Simulation summary

formula  symmetry  theory  result
TlCl3  C2/m  HSE06+D3  mean interatomic distance between thallium and its 6 nearest neighbouring atoms 2.598 angstrom
Tl2RbClBr2  #8  HSE06  mean interatomic distance between thallium and its 6 nearest neighbouring atoms 3.352 angstrom; mean interatomic distance between rubidium and its 6 nearest neighbouring atoms 3.405 angstrom
InTlK4Cl6  #12  HSE06  mean interatomic distance between thallium and its 6 nearest neighbouring atoms 3.237 angstrom; mean interatomic distance between indium and its 6 nearest neighbouring atoms 3.221 angstrom